Calculated properties

MgHg4S5 (P3m1) (-3% uniaxial strain along [1-100], other dimensions held) was studied in PBEsol, where its energy relative to the unstrained cell equals 5.867 meV/atom and its uniaxial stress, positive in tension equals -2.458 GPa.
TiRu5Al4 (P4/mmm) (at 2.5 GPa) was studied in r2SCAN, where its lattice constant a equals 2.999 Å, its lattice constant c equals 14.88 Å, its density equals 8.205 g/cm³, its mean distance to the nearest neighbour equals 2.586 Å, its shortest distance from Ti to its first shell of neighbours equals 2.609 Å and its longest distance from Ti to its first shell of neighbours equals 2.609 Å.
CrAl (Fd3̄m) (+1.5% (110) biaxial strain) was studied in GW (G0W0@HSE06), where its theoretical band gap equals 0.93 eV.
Within BEEF-vdW, TiPtS2Se2 (P-3m1) is found to have a volume of 23.2 Å³/atom.